compound  system  theory  remark  result
a-InGaZnO4 (low density, 4.75 g/cc)  O atom (bonded to 1 In and 2 Ga; 3.36 Å from the defect) at interstitial H (charge -1; as a hydroxyl; nearest metals Ga at 2.3 Å, In at 2.6 Å, Zn at 3.0 Å, Ga at 3.1 Å and In at 3.1 Å)  r²SCAN  such values missed their lab check; a learned potential made the glass; metals trap two of the electrons, and in HSE06 such forms are almost never as stable as charge +1  quadrupole coupling C_Q of ¹⁷O 5.34 MHz; field-gradient asymmetry η 0.40
In-Ga-Zn oxide (amorphous, 1:2:1 metal atomic ratio)  O atom (bonded to 2 Ga and 1 Zn at 1.82 to 2.05 Å), defect-free, quenched sample 3  r²SCAN with semicore states  such values missed their lab check; a learned potential made the glass  quadrupole coupling C_Q of ¹⁷O 4.85 MHz
amorphous Ga2O3  O atom (bonded to 3 Ga; 2.69 Å from the defect) at interstitial H (charge -1; as H on metal; nearest metals Ga at 1.5 Å, Ga at 2.9 Å, Ga at 2.9 Å, Ga at 3.0 Å and Ga at 3.3 Å)  LAK on r²SCAN geometries  such values missed their lab check; a learned potential made the glass; usually not the lowest form at this charge  quadrupole coupling C_Q of ¹⁷O 6.00 MHz
amorphous In2O3 (a-In2O3)  O atom (bonded to 3 In at 2.04 to 2.11 Å), defect-free, quenched sample 2  LAK on r²SCAN geometries  such values missed their lab check; a learned potential made the glass; the sign means little, as η is near 1  quadrupole coupling C_Q of ¹⁷O -3.31 MHz